Computed values

GGA-PBEsol run on Ba₂TlSbO₆ in P4/mmm, No. 123, P4/mmm order with 33% unlike pairs finished: energy relative to the ordered Fm3̄m structure = 57.82 meV/atom
GAM run on Sr2HgSn in P4/mmm, P4/mmm order with 67% unlike pairs (remark: doubtful: it includes the strain energy of another functional's geometry) finished: energy relative to the ordered Fm3̄m structure = 34.67 meV/atom